Simulation summary

HfO2:Ce (Pca2₁, Ce on 12.5% of cation sites), on a (111) polar-phase template at +2% epitaxial strain, in its own energetically favored orientation, one Hf28Ce4O64 quasirandom configuration; HSE06 on r²SCAN+rVV10 geometries (remark: not checked against measurements); calculated VBM–CBM gap (counting any defect levels): 3.75 eV